First-principles data

## perovskite F₃KZn [No. 221]
PBEsol results
bulk modulus: 80 GPa
experimental value: bulk modulus 79.97 GPa (perovskite, 295 K, adiabatic, ultrasonic pulse)

## rock-salt YSe [Fm-3m]
LDA results
bulk modulus: 94 GPa
experimental value: bulk modulus 82 GPa

## rutile O₂Sn, biaxial ε_∥ = +0.75%, (001) plane
PBEsol results
bulk modulus: 182 GPa
experimental value: unstrained O2Sn (P42/mnm): bulk modulus 212.3 GPa (adiabatic)

## zinc blende InP
PBEsol results
bulk modulus: 67 GPa
experimental value: bulk modulus 71.1 GPa (zincblende, single crystal, 300 K, from measured elastic constants, ultrasonic wave velocities)

## Al₂CuIr [No. 123]
PBEsol results
bulk modulus: 181 GPa

## CaCd2P2 [P-3m1]
PET-OMAD-S (machine-learned potential) results
bulk modulus: 61 GPa

## BeTe [No. 216], -2% [111] uniaxial strain
PBEsol results
bulk modulus: 64 GPa
experimental value: unstrained BeTe (F-43m): bulk modulus 66.8 GPa

## Nb [Im-3m]
PBE results
bulk modulus: 173 GPa
experimental value: bulk modulus 170.3 GPa (bcc, polycrystal, 298 K)

## nickeline (NiAs) [P63/mmc]
PET-OMAD-S (machine-learned potential) results
bulk modulus: 143 GPa

## cubic Na₂S, biaxial ε_∥ = +3%, (110) plane
PBEsol results
bulk modulus: 25 GPa
experimental value: unstrained Na2S (antifluorite, Fm-3m): bulk modulus 49.4 GPa

## AgCuPt₂ [No. 123]
PBEsol results
bulk modulus: 205 GPa

## antiperovskite CSc₃Sn
PBEsol results
bulk modulus: 109 GPa